First-principles data

At the rev-vdW-DF2 level, As_S in Ag₂HgSnS₂Se₂ (Fmm2) (25% As) shows a calculated electronic gap between occupied and empty levels of 0.000 eV.
At the DFT (r2SCAN) level, Fe substituting for Si in Cu2HgSiS2Se2 (Fmm2) (1 in 4) shows a calculated electronic gap between occupied and empty levels of 0.000 eV.
At the DFT (PBEsol) level, neutral V_N (site 1 of 6) in ordered Sc₀.₅Al₀.₅N (Cm) (36-atom cell) shows a calculated electronic gap between occupied and empty levels of 0.000 eV.
According to hybrid DFT (HSE06), neutral In_P (site 7 of 7) in ordered In₀.₆₂₅Al₀.₃₇₅P₀.₈₇₅Sb₀.₁₂₅ (Pm) (32-atom cell) has a calculated electronic gap between occupied and empty levels of 0.000 eV.
At the HISS level, Se_Br in WCl₃Br (C2/m) (1 in 6) shows a calculated electronic gap between occupied and empty levels of 1.218 eV and a maximum spin magnetic moment on a single atom of 0.780 μ_B.
At the hybrid DFT (HSE06) level, Bi_Te (site 2 of 5) in Hg₇Se₂Te₅ (Cm) (20% Bi) shows a calculated electronic gap between occupied and empty levels of 0.000 eV.
According to r²SCAN+rVV10+SOC, ordered In₀.₈Al₀.₂As₀.₂Sb₀.₈ (P1) has a calculated electronic gap between occupied and empty levels of 0.045 eV.
At the hybrid DFT (HSE06) level, Pb substituting for In (next to 1 As and 3 Sb) in InAlAsSb (P3m1) (1 in 8) shows a calculated electronic gap between occupied and empty levels of 0.000 eV.
According to DD-RSH-CAM, Be_Sn in cubic stannic oxide (Pa3̄) (1 in 16) has a calculated electronic gap between occupied and empty levels of 3.424 eV, a net spin magnetization integrated over the cell of 2 μ_B and a maximum spin magnetic moment on a single atom of 0.881 μ_B.
At the hybrid DFT (HSE06) level, a neutral Si vacancy (site 1 of 7) in GeSi5 (C222) (48-atom cell) shows a calculated electronic gap between occupied and empty levels of 0.000 eV.
At the DFT (PBEsol) level, neutral Oᵢ in Hg₂Zn₄SeTe₅ (P3m1) (36-atom cell) shows a calculated electronic gap between occupied and empty levels of 0.078 eV.
At the TPSS level, As_O in MgSeO₄ (magnesium selenate) (I4̄) (1 in 16) shows a calculated electronic gap between occupied and empty levels of 1.125 eV.
According to DFT (PBEsol), a neutral Ga-on-Te antisite in MgGaAlSe3Te (P1) (35-atom cell) has a calculated electronic gap between occupied and empty levels of 0.393 eV.
According to HISS, HfPtSi (Pnma) has a calculated electronic gap between occupied and empty levels of 0.000 eV.
According to rSCAN, Cl_Se (site 1 of 5) in Zn₆Se₅Te (P3m1) (20% Cl) has a calculated electronic gap between occupied and empty levels of 0.000 eV.
According to DFT (PBEsol), Fe_Ge in alpha-germanium monotelluride (3.7% Fe) has a calculated electronic gap between occupied and empty levels of 0.000 eV.
At the DFT (r2SCAN) level, Bi_Ge in hexagonal-diamond germanium (1 in 48) shows a calculated electronic gap between occupied and empty levels of 0.000 eV.
According to r²SCAN+rVV10, neutral V_S (site 3 of 3) in BeLa₃CrS₇ (P6₃) (24-atom cell) (remark: not the ground state) has a calculated electronic gap between occupied and empty levels of 0.372 eV.
At the hybrid DFT (HSE06) level, neutral Te_Sn (site 2 of 2) in PbSn₃Te₄ (Cmmm) (32-atom cell) shows a calculated electronic gap between occupied and empty levels of 0.000 eV.
At the DFT (PBEsol) level, Cr substituting for V in Ca2VO3 (C2/m) (1 in 8) shows a calculated electronic gap between occupied and empty levels of 0.231 eV.
According to PBEsol+D3(BJ), As substituting for S (5-fold site) in SrSnS3 (Cmcm) (1 in 18) has a calculated electronic gap between occupied and empty levels of 0.105 eV.
At the DD-r²SCANH level, Pb substituting for Li in Cs3Li3As2 (R-3m) (1 in 12) shows a calculated electronic gap between occupied and empty levels of 1.341 eV, a net spin magnetization integrated over the cell of 1 μ_B and a maximum spin magnetic moment on a single atom of 0.190 μ_B.
According to hybrid DFT (HSE06), Co substituting for Nb (3-fold site) in Ba5Nb4O15 (P-3m1) (1 in 4) has a calculated electronic gap between occupied and empty levels of 0.309 eV, a net spin magnetization integrated over the cell of 2 μ_B and a maximum spin magnetic moment on a single atom of 1.264 μ_B.
According to HISS, a neutral O vacancy (6-fold site) in Ba2CuWO6 (I4/mmm) (30-atom cell) has a calculated electronic gap between occupied and empty levels of 0.000 eV, a net spin magnetization integrated over the cell of 1 μ_B and a maximum spin magnetic moment on a single atom of 0.386 μ_B.